Computed values

[HLE17] MnPdTe₄ [C2/m]: net magnetic moment μ = 0.54 μ_B/atom
[r²SCAN] In₄Al₃As₆Sb [Cm], neutral missing arsenic atom (site 2 of 6), 42 atoms per supercell (remark: doubtful: the moment doesn't fit the electron count, so bands are partly filled on this k-mesh): net spin magnetisation per cell = 0.875 Bohr magnetons, maximum local spin moment = 0.089 Bohr magnetons
[HSE06] Sc₃Ti₂TaN₆ [C2/m], neutral missing scandium atom (site 2 of 2), 36 atoms per supercell: density of states within about 0.4 eV of the Fermi energy = 0.224 states/eV per atom
[AM05] L12 PtNi₃, gallium substituting for platinum, sublattice concentration 1/8: density of states within about 0.4 eV of the Fermi energy = 1.512 states/eV per atom, spin polarization around the Fermi energy = -50.81 %, net spin magnetisation per cell = 17.13 Bohr magnetons, maximum local spin moment = 0.655 Bohr magnetons
[r²SCAN] Heusler LiNi₂Ge, manganese substituting for nickel, sublattice concentration 1/16: ΔE_sub = 0.34 eV
[PBEsol] TaNb₄VC₃ [P1], neutral missing vanadium atom, 36-atom supercell, elemental reference states: defect formation enthalpy ΔH_f = 4.69 eV
[r²SCAN] PtNiCuAl3 [P3m1], neutral Cu-on-Pt antisite, 36-atom cell: density of states within about 0.4 eV of the Fermi energy = 0.253 states/eV per atom
[HSE06] Al2Te5 [I4/m]: calculated E_gap = 1.86 eV
[optB88-vdW] CuAl2-type Ta₂Ni, aluminum substituting for nickel, sublattice concentration 1/8: density of states within about 0.4 eV of the Fermi energy = 0.939 states/eV per atom
[PBEsol] ZnCN₂ [R3̄m]: ε_s = 16.3
[HSE06] NbSe₄ (100) [P4/mcc], 11.8-Å-thick slab: density of states within about 0.2 eV of the Fermi energy = 0.327 states/eV per atom
[r²SCAN] W2Rh3Zn [P4/mmm], neutral Zn vacancy, 24-atom cell: mean outward NN displacement Δr around the defect = -0.017 Å, displacement d_max of the most displaced host atom = 0.055 Å
[r²SCAN] D0c Pt₃Al, tungsten substituting for platinum (site 1 of 2), sublattice concentration 1/24: unit-cell parameter a = 5.523 Å, unit-cell edge length c = 7.773 Å, mean dopant-site bond length (CN = 12) = 2.760 Å, atomic volume change ΔΩ/Ω_0 = 0.425 %
[HSE06] ScRh₄Ga₃ [Pmmm], neutral missing rhodium atom (next to 6 Ga, 6 Rh and 2 Sc), 32 atoms per supercell: density of states within about 0.4 eV of the Fermi energy = 0.260 states/eV per atom
[WC] In₂GaP₂As [Pm], neutral missing gallium atom (next to 1 As and 3 P), 24 atoms per supercell: calculated maximum gap around the Fermi energy = 0.413 eV, calculated highest occupied to lowest unoccupied eigenvalue gap = 0.000 eV
[LDA] Ti₃Zn₂Ga (110) [P4/mmm], 5.9-Å-thick slab (remark: doubtful: it includes the strain energy of another functional's geometry): γ_surf = 2.18 J/m^2
[BEEF-vdW] NpB₆ [P4/mmm], neutral missing boron atom (site 1 of 2), 28 atoms per supercell (remark: doubtful): net spin magnetisation per cell = 0.001 Bohr magnetons, maximum local spin moment = 3.757 Bohr magnetons
[SG4] MgHg₄STe₄ (100) [I4̄m2], 4.5-Å-thick slab: ionisation energy = 5.12 eV
[r²SCAN] Nb₂NiGe₂ (100) [C2/m], 4.3-Å-thick slab: ⟨d_NN⟩ = 2.497 Å, separation of the film's two opposite outermost atomic planes = 3.751 Å, min. internuclear distance = 2.293 Å
[HSE06] tetra-auricupride (AuCu), lithium substituting for gold, sublattice concentration 1/16: ΔE_sub = -0.48 eV
[r²SCAN] EuHBr (100) [P4/nmm], 8.1-Å-thick slab: ionisation energy = 2.41 eV
[PBEsol] Sr₃Pt₄Ga₇ [P1̄], neutral missing gallium atom (5-fold site), 28-atom supercell, elemental reference states: defect formation enthalpy ΔH_f = 1.50 eV
[PBEsol] Ta4CrW3N4 [I4mm]: B_0 = 338 GPa
[r²SCAN] L12 MnNi₃ (311), 5.3-Å-thick slab: net magnetic moment μ = 1.56 μ_B/atom
[r²SCAN+D3(BJ)-ATM+SOC] AgCu3 [Imma], (001) surface, 14.8 Å film (remark: doubtful: it includes the strain energy of another functional's geometry): γ_surf = 1.36 J/m^2
[r²SCAN] Zn₇S₆Te [R3m], neutral missing sulfur atom (site 4 of 6), 42 atoms per supercell: mean outward NN displacement Δr around the defect = -0.225 Å, displacement d_max of the most displaced host atom = 0.563 Å
[r²SCAN] Pt₂Cu [Pnma]: formation energy per atom = -0.13 eV per atom
[PBEsol] Mn₂Fe₃Ni₅ [P2/m], neutral missing manganese atom, 30 atoms per supercell (remark: doubtful): spin polarization around the Fermi energy = -9.01 %, net spin magnetisation per cell = 32.92 Bohr magnetons, maximum local spin moment = 2.946 Bohr magnetons
[HSE06] ZrPtIn [F-43m] (remark: doubtful: the average over energy may be far from the value at the Fermi level itself, and can even change the other way): density of states within about 0.4 eV of the Fermi energy = 1.144 states/eV per atom
[HSE06] RuAsTe (001) [P2₁/c], 8.8-Å-thick slab: calculated E_gap = 0.00 eV
[HSE06] CaVAs₂O₈ (100) [C2/m], 8.0-Å-thick slab: electron affinity = 6.04 eV
[WC] CaPtAs [Pmc2₁], scandium substituting for calcium (next to 4 As and 6 Pt), sublattice concentration 1/8: calculated highest occupied to lowest unoccupied eigenvalue gap = 0.000 eV